First-principles data

compound & symmetry & theory & unit cell dimension a [angstrom] & cell length c [angstrom] & mass per unit volume [g/cm^3] & average nearest-neighbor distance [angstrom] & shortest Cu–neighbor distance in the first coordination shell [angstrom] & longest Cu bond length in the first coordination shell [angstrom] \\
\hline
Cu$_{2}$CrSe$_{4}$ & I$\bar{4}$2m & r2SCAN+rVV10 & 5.387 & 10.54 & 5.374 & 2.293 & 2.363 & 2.363 \\